PtMoHf2 (P4/mmm, #123); PBEsol; C13 126.8 GPa; C33 304.8 GPa; C44 67.03 GPa; direction-averaged Drude plasma frequency 4.882 eV; in-plane Drude plasma frequency 5.154 eV; intraband plasma frequency ω_p (E ∥ c) 4.286 eV
Al5Sb3Se3 (Pmm2, #25); rSCAN (remark: doubtful: it includes the strain energy of another functional's geometry); formation enthalpy -0.57 eV/atom
NaKRbP (F-43m, #216); MACE-MPA-0 (machine-learned potential) (remark: without LO-TO splitting); maximum zone-center phonon frequency (no LO-TO splitting) 170 cm⁻¹
AlGaPdNi (F-43m, #216); optB88-vdW; mean atomic volume 13.5 Å3/atom